Calculated properties

We ran r2SCAN+U on Ca2CrO6Ta (C2/m) (remark: has imaginary modes) and found that its most imaginary phonon frequency is -115 cm-1 and its highest phonon frequency is 854 cm-1. We ran r2SCAN meta-GGA on AgBi2FS3 (P21/m) (remark: has imaginary modes) and found that its most imaginary phonon frequency is -17 cm-1, its highest phonon frequency is 308 cm-1 and its highest longitudinal phonon frequency at gamma is 308 cm-1. We ran r2SCAN meta-GGA on N4Ta2Zn (Fd-3m) (remark: has imaginary modes) and found that its most imaginary phonon frequency is -149 cm-1 and its highest phonon frequency is 758 cm-1. When Ba2NiTe3O12 (R-3m) is calculated with r2SCAN+U (remark: has imaginary modes), the most imaginary phonon frequency is -99 cm-1 and the highest phonon frequency is 831 cm-1.